Formula	Space group	System	Method	Remark	Result
Ag	Fm-3m	Ir_Ag	DFT-r2SCAN	-	Bader charge of Ir -0.45 e; magnetic moment of Ir 0 μB; shortest Ir-Ag distance 2.86 Å
amorphous InGaZnO4 of low density (4.75 g/cm³)	-	In atom (neighbours O at 2.15, 2.17, 2.20, 2.21, 2.35 and 2.55 Å; H at 2.33 Å; nearest metal Ga at 3.07 Å; 2.15 Å from the defect) at an O vacancy holding one H (charge 0; as H on metal; the missing O was bonded to 1 In and 3 Zn; nearest metals Zn at 1.8 Å, Zn at 1.9 Å, In at 2.1 Å, Zn at 2.3 Å and Zn at 3.4 Å)	HSE06 on r2SCAN geometries	not checked against measurements; a learned potential made the glass; this method's Ga and In couplings were 30 to 70% too small in two measured radicals; the isotropic part lacks core polarization; this form is never the stable one in HSE06	isotropic ¹¹⁵In hyperfine coupling 75.4 MHz; principal ¹¹⁵In hyperfine value (smallest in size) 73.7 MHz; principal ¹¹⁵In hyperfine value (middle in size) 74.3 MHz; principal ¹¹⁵In hyperfine value (largest in size) 78.3 MHz
GaP	F-43m	phosphorus recoil atom, 144-atom simulation box at 0 K, one trajectory at recoil energy 15.7 eV, 4 bonded Ga neighbours, knock-on along [1 0.08 0.09] at 55° to the direction towards one of them, Ga atom 4.3 Å forward along the recoil axis and 1.4 Å off it	r2SCAN molecular dynamics	-	number of vacant Ga sites left 0.00; number of vacant P sites left 1; number of atoms left out of place (interstitial, shifted or on another element's site) 3; number of atoms that took a like atom's site 0.00; final distance of the struck atom from its site 4.2 Å
zircon-type HfSiO4	-	F_O–V_O pair, charge -1, atom: O with 1 Si at 1.75 Å and 2 Hf at 2.10 to 2.21 Å, 4.8 Å from the defect	r2SCAN ΔSCF	such values missed their lab check	initial-state part of the O 1s shift (relative to the perfect crystal) -0.86 eV
gas-phase dissociation NbCl4(NEtMe) → NbCl4 + NEtMe	-	-	PBE0-D3(BJ)//ωB97X-D3(BJ)	not checked against measurements	bond dissociation energy at 0 K 2.42 eV
AlN	-	Ge_Al–Sc_Al pair, charge -1, atom: Ge with 3 N at 1.99 Å, part of the defect	PBEsol ΔSCF on r2SCAN geometries	such values missed their lab check	core-level Ge 2p binding-energy shift (relative to Ge on Al's site at charge +1) -2.24 eV
ordinary bond between two As atoms in the near-interface region of Al2O3 on (001)-oriented, As-terminated In0.5Ga0.5As	-	1.2 Å into the In0.5Ga0.5As from interface 1, the upper As-terminated (001) face of In0.5Ga0.5As against Al2O3, total charge 0, reaction: among the atoms of As-As + NH3, a step that breaks As-Al, O-Al and N-H and forms As-H	RPBE	one path at one site in one model; a more direct path may be much lower; not checked against measurements	energy of the transition state relative to the neutral site alone and NH3 in the gas 1.84 eV
non-crystalline Hf2Si2O5N2	-	reaction Hf-N + H2 → Hf-H + H-N of one molecule with one Hf-N bond, at one 2.05 Å bond picked for a low product, with the attacked Hf bonded to 3 N and 3 O, and the leaving N to 1 Si and 2 Hf at angles of 116° and 130° to the bond, before the molecule comes	r2SCAN+rVV10	a learned potential made the glass	Bader charge of the attacked Hf 2.53 e; Bader charge of the leaving N -1.93 e